Simulation summary

formula & case & method & remark & result \\
\hline
amorphous InGaZnO4 (cooled at 270 K/ps) & O atom (bonded to 2 In and 2 Zn; 3.35 Å from the defect) at an O vacancy (charge +2; the missing O was bonded to 1 Ga and 2 Zn; nearest metals Zn at 2.2 Å, Zn at 2.4 Å, Ga at 2.5 Å, Ga at 2.7 Å and Ga at 2.7 Å) & HSE06 on r2SCAN geometries & such values missed their lab check; a learned potential made the glass; includes a lasting rearrangement of the glass; the sign means little, as η is near 1 & quadrupole coupling C_Q of ¹⁷O 3.22 MHz \\
amorphous phase of In-Ga-Zn-O with 3:1:1 cation stoichiometry & O atom (bonded to 2 In, 1 Ga and 1 Zn; 3.42 Å from the defect) at an O vacancy holding one H (charge +1; as H on metal; the missing O was bonded to 1 In and 3 Zn; nearest metals Zn at 2.0 Å, Zn at 2.1 Å, Zn at 2.4 Å, In at 2.5 Å and In at 3.0 Å) & LAK on r2SCAN geometries & such values missed their lab check; a learned potential made the glass & quadrupole coupling C_Q of ¹⁷O 2.28 MHz \\
amorphous In-Ga-Zn oxide (In:Ga:Zn = 1:2:1) & O atom (bonded to 2 In and 2 Ga at 1.86 to 2.32 Å), defect-free, quenched sample 3 & DFT-r2SCAN & such values missed their lab check; a learned potential made the glass & quadrupole coupling C_Q of ¹⁷O 2.27 MHz; field-gradient asymmetry η 0.72 \\
amorphous phase of In-Ga-Zn-O with 1:3:2 cation stoichiometry & O atom (bonded to 1 In, 1 Ga and 2 Zn at 1.89 to 2.15 Å), pristine structure from quench run 1 & LAK on r2SCAN geometries & such values missed their lab check; a learned potential made the glass & quadrupole coupling C_Q of ¹⁷O 2.17 MHz \\
amorphous phase of In-Ga-Zn-O with 3:1:2 cation stoichiometry & O atom (neighbours Zn at 1.94 Å (which has 4 O), In at 2.16 Å (7 O), In at 2.20 Å (6 O), In at 2.20 Å (7 O); 3.12 Å from the defect) at an O vacancy holding one H (charge +1; as H on metal; the missing O was bonded to 2 In, 1 Ga and 1 Zn; nearest metals Zn at 1.8 Å, In at 2.0 Å, In at 2.1 Å, Ga at 2.8 Å and Ga at 3.5 Å) & HSE06 on r2SCAN geometries & such values missed their lab check; a learned potential made the glass & quadrupole coupling C_Q of ¹⁷O 1.24 MHz; field-gradient asymmetry η 0.35 \\
non-crystalline In-Ga oxide of metal composition In:Ga = 1:1 & O atom (bonded to 1 In and 2 Ga; 3.03 Å from the defect) at an O vacancy holding two H (charge +2; as one H on metal and a hydroxyl; the missing O was bonded to 1 In and 2 Ga; nearest metals Ga at 1.6 Å, In at 2.1 Å, Ga at 2.7 Å, Ga at 3.0 Å and In at 3.2 Å) & DFT-r2SCAN & such values missed their lab check; a learned potential made the glass; the sign means little, as η is near 1 & quadrupole coupling C_Q of ¹⁷O 3.36 MHz; field-gradient asymmetry η 0.99 \\
amorphous phase of In-Ga-Zn-O with 2:2:1 cation stoichiometry & O atom (bonded to 2 In, 1 Ga and 1 Zn at 2.04 to 2.15 Å), pristine structure from quench run 1 & LAK on r2SCAN geometries & such values missed their lab check; a learned potential made the glass; the sign means little, as η is near 1 & quadrupole coupling C_Q of ¹⁷O 3.02 MHz \\